Computed values

Sn replacing Bi in LaBiAl2O6 (space group R3) (substitution level 1/4) was studied in HSE06, where its calculated maximum bandgap in the neighbourhood of the Fermi energy equals 1.551 eV, its calculated E_gap (HOMO-LUMO) equals 1.248 eV, its total spin magnetic moment of the cell equals 1 Bohr magnetons and its largest on-site spin moment equals 0.245 Bohr magnetons.